Computed values

| Compound | Symmetry | System | Functional | Remark | Lattice strain perpendicular to the (110) planes [%] |
|---|---|---|---|---|---|
| B2 iron monoaluminide | - | -1% equibiaxial strain in (110) | DFT (PBEsol) | doubtful | 0.565 |
| Rb₃Ca₂Cl₇ (rubidium calcium chloride) | No. 139 | +2% equibiaxial strain in (110) | DFT (PBEsol) | - | -1.719 |